Computed values

We ran r²SCAN on Sc2Mg2Ag2AuIn [P-4m2] and found that its 5s-projected electron count per In site in the occupied bands is 1.4, its occupied In 5s band center relative to the Fermi level is -5.94 eV, its 5p-projected electron count per In site in the occupied bands is 3.2 and its occupied In 5p band center relative to the Fermi level is -2.42 eV.
We ran r²SCAN on Zr2Cu [I4/mmm] and found that its spectral extent of optical hyperbolicity is 0.00 eV and its mean imaginary part of the interband dielectric function from 800 to 2500 nm is 43.
We ran r2SCAN+rVV10 on ZnYCl5 [C2/c, No. 15] and found that its volume per atom is 26.4 Å³ per atom.
When NiCuKF6 [Ima2, No. 46] is calculated with HSE06, the calculated VBM–CBM gap is 1.89 eV.
When Ru-99 Moessbauer spectrometry of Ir2RuCo [I4/mmm, No. 139] is calculated with r²SCAN, the δIS (Ru, rel. to Ru metal) is -0.13 mm/s, the Ru quadrupole coupling constant is -0.05 mm/s, the principal component of the electric field gradient at the ruthenium site is -0.64 ×10²¹ V/m² and the asymmetry parameter of the electric field gradient at Ru is 0.00.
We ran r²SCAN on Ag2SrBa2 [P4/mbm, No. 127] and found that its principal component of the electric field gradient at the barium site is 4.00 ×10²¹ V/m², its asymmetry parameter of the electric field gradient at Ba is 0.86, its absolute value of the nuclear quadrupole coupling constant of barium is 22.8 MHz, its highest-frequency Ba NQR line is 12.7 MHz, its principal component of the electric field gradient at the strontium site is 0.84 ×10²¹ V/m² and its asymmetry parameter of the electric field gradient at Sr is 0.00.
We ran r²SCAN on Al2CaB28 [P1, No. 1] and found that its shortest B–B distance is 1.72 angstrom, its NN Al–B separation is 2.02 angstrom and its NN Ca–B separation is 2.46 angstrom.
We ran r²SCAN on LaMn4Ge6 [Cm] and found that its formation energy from the elements is -0.16 eV per atom.